- AuCu$_8$ (space group I4/mmm, No. 139): HSE06 hybrid DFT density of states within about 0.2 eV of the Fermi level 0.228 states/eV per atom
- Ir$_4$NiRh$_5$ (space group P4/mmm, No. 123), uniaxial strain ∥ [001]: -1.5%: mBEEF density of states within about 0.2 eV of the Fermi level 1.131 states/eV per atom
- GaHfPd (space group P$\bar{6}$2m, No. 189): LDA (VWN) (remark: doubtful) density of states within about 0.2 eV of the Fermi level 0.365 states/eV per atom
- GdNi$_5$ (space group P6/mmm, No. 191): r2SCAN meta-GGA density of states within about 0.2 eV of the Fermi level 0.742 states/eV per atom, spin polarisation near the Fermi level -46.77 %, largest spin moment on one atom 6.744 μB
- Ga$_2$NbTi$_2$ (space group P4/mbm, No. 127): DFT (PBEsol) density of states within about 0.2 eV of the Fermi level 0.970 states/eV per atom, shear modulus (Hill average) 66.06 GPa, Young's modulus (Hill average) 171.8 GPa, elastic constant C11 243.8 GPa, elastic constant C12 90.54 GPa, elastic constant C13 125.4 GPa
- PdSi$_2$Ti (space group P4/mmm, No. 123), under biaxial strain of -1% in the (001) plane: WC density of states within about 0.2 eV of the Fermi level 0.472 states/eV per atom, mean Fermi velocity 4.424 10⁵ m/s
- S$_3$SeSnW, sheet: HSE06 hybrid DFT density of states within about 0.2 eV of the Fermi level 0.163 states/eV per atom
- HfZr2NiSi4 (space group Pm), on the lattice of HfTi2NiSi4: LAK density of states within about 0.2 eV of the Fermi level 0.401 states/eV per atom
- Ir$_2$NiPt (space group Cmcm, No. 63): optB88-vdW (remark: doubtful: the average over energy may be far from the value at the Fermi level itself, and can even change the other way) density of states within about 0.2 eV of the Fermi level 1.368 states/eV per atom
- Ga$_2$MgTe$_4$ (space group I422, No. 97), pressure: 4 GPa: DFT-LDA density of states within about 0.2 eV of the Fermi level 0.104 states/eV per atom
- Pd$_3$W (space group P4/mmm, No. 123): TPSS density of states within about 0.2 eV of the Fermi level 0.777 states/eV per atom, mean Fermi velocity 4.693 10⁵ m/s
- Ga$_3$SnSr$_2$Zn$_4$ (space group P$\bar{4}$m2, No. 115), under biaxial strain of -2.4% in the (110) plane: optPBE-vdW density of states within about 0.2 eV of the Fermi level 0.358 states/eV per atom
- HfN$_2$TiZr$_2$ (space group Amm2, No. 38): HSE06 hybrid DFT density of states within about 0.2 eV of the Fermi level 0.344 states/eV per atom
- Ti4WCu3 (space group P4/mmm): r2SCAN meta-GGA density of states within about 0.2 eV of the Fermi level 0.770 states/eV per atom, spin polarisation near the Fermi level 2.28 %, largest spin moment on one atom 0.771 μB
- B$_6$Ta$_2$W (space group R$\bar{3}$m, No. 166), under uniaxial strain of +2% in the [11$\bar{2}$0] direction, other dimensions fixed: vdW-DF-C09 density of states within about 0.2 eV of the Fermi level 0.376 states/eV per atom
- LaRh$_4$Si$_4$Sm (space group Cmmm, No. 65), under biaxial strain of -0.5% in the (010) plane: DFT (PBEsol) density of states within about 0.2 eV of the Fermi level 1.255 states/eV per atom, spin polarisation near the Fermi level 65.54 %, mean in-plane stress, positive in tension -1.435 GPa